Simulation summary

one Zr atom on free-standing monolayer h-BN with a 21.8° tilt boundary of pentagons and heptagons, with B-B bonds, at the transition state for passing through by r²SCAN+rVV10 -> deformation energy of the sheet 8.84 eV
one Sr atom on free-standing pristine monolayer InSe, at the transition state for passing through by r²SCAN+rVV10 -> deformation energy of the sheet 3.57 eV
single Ir atom on free-standing monolayer 1H-MoTe2 with one Te of the top layer substituted by O, at the transition state for crossing the sheet by r²SCAN+rVV10 -> deformation energy of the sheet 1.96 eV
Zn single atom on pristine 1T-phase PtSe2 monolayer, free-standing, at the transition state for crossing the sheet by r²SCAN+rVV10 -> deformation energy of the sheet 3.44 eV
single Ru atom on suspended single-layer 1H-NbS2 with one V_S in the top face, at the transition state for crossing the sheet by rev-vdW-DF2 -> deformation energy of the sheet 3.24 eV
Sc adatom on a free-standing 1H-WS2 monolayer with a V_S2 column vacancy (top and bottom S of the same column missing), at the transition state for crossing the sheet by r²SCAN+rVV10 -> deformation energy of the sheet 5.98 eV
one Pd atom on free-standing monolayer 1H-TaS2 with one Ta vacancy, at the transition state for passing through by rev-vdW-DF2 -> deformation energy of the sheet 0.46 eV
single silver adatom on suspended monolayer TaS2 (1H polytype) without defects, at the transition state for crossing the sheet by rev-vdW-DF2 -> deformation energy of the sheet 5.22 eV
one Sb atom on free-standing monolayer 1H-MoS2 with a vacancy of one Mo and three of its S neighbours (cut from the upper face), at the transition state for passing through by r²SCAN+rVV10 -> deformation energy of the sheet 1.96 eV
single K adatom on a free-standing pristine hexagonal SiO2 bilayer, at the transition state for crossing the sheet by r²SCAN+rVV10 -> deformation energy of the sheet 0.41 eV
one Ir atom on free-standing pristine monolayer h-BN, at 4% biaxial tension, at the transition state for crossing the sheet by r²SCAN+rVV10 -> deformation energy of the sheet 10.16 eV
single iridium adatom on suspended monolayer NbS2 (1H polytype) without defects, at the transition state for crossing the sheet by rev-vdW-DF2 -> deformation energy of the sheet 5.26 eV
Cu single atom on pristine 1T-phase TiS2 monolayer, free-standing, at the transition state for crossing the sheet by r²SCAN+rVV10 -> deformation energy of the sheet 2.51 eV
one chromium atom on an unsupported 1T-phase TiS2 monolayer with one sulfur vacancy on the upper side, at the transition state for crossing the sheet by r²SCAN+rVV10 -> deformation energy of the sheet 2.70 eV
Al adatom on free-standing h-BN monolayer containing a four-atom nanopore (one N and its three nearest neighbours) with O in place of its 6 rim atoms, at the transition state for crossing the sheet by r²SCAN+rVV10 -> deformation energy of the sheet 0.06 eV
one In atom on free-standing monolayer 1H-MoTe2 with one Te vacancy in the upper face, at the transition state for passing through by r²SCAN+rVV10 -> deformation energy of the sheet 4.94 eV